Simulation summary

formula & space group & system & method & remark & hole mass (harmonic mean over directions) [m_e] \\
\hline
Zn$_4$MgO$_5$ & R3m & - & DFT (r2SCAN) & - & 0.707 \\
double perovskite Cs2NaScCl6 & Fm-3m & - & DFT (PBEsol) & doubtful & 1.659 \\
BaSrTi$_2$O$_6$ (BST50) & Fm-3m & (001) in-plane biaxial strain of +2.4% & DFT (PBEsol) & doubtful & 1.159 \\
NaMn2InTe4 & I-42m & +4.5% uniaxial strain along [110], other dimensions held & DFT (PBE) & doubtful & 2.037 \\